Simulation summary

compound & space group & method & result \\
\hline
RaAgTeF & P4/nmm, no. 129 & r2SCAN+rVV10 & average volume per atom 25.8 A^3/atom \\
Y2NiCoO6 & R-3 & r2SCAN+U & calculated direct band gap 1.18 eV \\
Ni2IrSn4 & R-3m, no. 166 & r2SCAN & interband ε_2 at 3 eV 17; interband ε_2 at 5 eV 8.8 \\
Sc2TeSe & R-3m & r2SCAN & unscreened Drude plasma frequency ħω_p 2.99 eV; smallest principal value of unscreened ħω_p 1.76 eV; lowest plasmon energy 17.47 eV; plasmonic figure of merit −ε′/ε″ at 633 nm 0.43; α_s (opaque sample) 52 %; VLT (10 nm film) 60 % \\
MnGeO & P1, no. 1 & r2SCAN & (ρλ)_max (worst transport axis) 259 ×10⁻¹⁶ Ω m² \\
Mg4AuIn & Pmmm, no. 47 & r2SCAN & EFG tensor eigenvalue V_zz for In 16.5 ×10²¹ V/m²; asymmetry parameter η of the In EFG tensor 0.36; magnitude of e²qQ/h at the In site 307 MHz; highest zero-field quadrupole resonance frequency of the In nuclei 50.7 MHz \\
Mn4Co8Ge3Si & R-3m, no. 166 & r2SCAN + spin-orbit coupling & anisotropy constant K 0.0053 MJ/m³; E_MAE 0.0005 meV per magnetic atom; magnetocrystalline anisotropy field μ₀H_A 0.010 T; dimensionless magnetic hardness (κ) 0.06; BH_max limit 11 kJ/m³; spin part of the magnetisation 1.29 T \\
La3Ni7Ag2 & R-3m, no. 166 & r2SCAN & (ρλ)_max (worst transport axis) 27.6 ×10⁻¹⁶ Ω m² \\
AgPd3O6 & Cmmm, no. 65 & r2SCAN & fractional change in magnetic moment per fractional change in volume 0.27; bulk modulus B 193 GPa \\
Tl2UI4Br2 & C2/m, no. 12 & r2SCAN+U & formation energy relative to the convex hull 20 meV/atom; ρ 5.74 g/cc \\
GdTmAg2Te4 & Cmm2, no. 35 & r2SCAN+rVV10 & NN Ag–Te separation 2.88 Å; NN Tm–Te separation 2.98 Å; NN Gd–Te separation 3.05 Å \\
KLiCrCl6 & C2, no. 5 & r2SCAN+U+rVV10 & mean atoms-in-molecules (AIM) charge on K 0.88 e; mean atoms-in-molecules (AIM) charge on Li 0.91 e; mean atoms-in-molecules (AIM) charge on Cr 1.76 e; mean atoms-in-molecules (AIM) charge on Cl -0.59 e \\